Computed values

[DFT-LDA] ZrTiSi2 (space group Pmn21), (100) surface, 5.6 Å film (remark: doubtful: it includes the strain energy of another functional's geometry): surface formation energy = 2.18 J/m²
[WC] orthorhombic ordered NbAs0.5P0.5(010) surface (space group Imm2, No. 44), thickness t = 5.1 Å (remark: doubtful: it includes the strain energy of another functional's geometry): surface formation energy = 2.72 J/m²